{"formula": "Nb5S4", "sg": "I4/m", "case": "(101) surface, 6.2 Å film", "xc": "DFT-r2SCAN", "density of states N(E) averaged over approximately EF ± 0.2 eV [states/eV per atom]": 0.507}
{"formula": "ordered PdSe0.5S1.5", "sg": "Pc, no. 7", "xc": "r²SCAN+rVV10", "volume [Å3/atom]": 19.8}
{"formula": "In5SnSb3Te", "sg": "P1, no. 1", "case": "neutral In vacancy (site 3 of 5), 30-atom simulation cell", "xc": "optPBE-vdW", "theoretical gap between the highest occupied and lowest unoccupied levels [eV]": 0.000}
{"formula": "ordered CsCl0.25I0.75", "sg": "Cmmm, no. 65", "case": "neutral Cl self-interstitial, 32-atom simulation cell", "xc": "DFT-PBEsol", "net spin magnetic moment per cell [μB]": 1, "highest spin magnetic moment among all atomic sites [μB]": 0.385}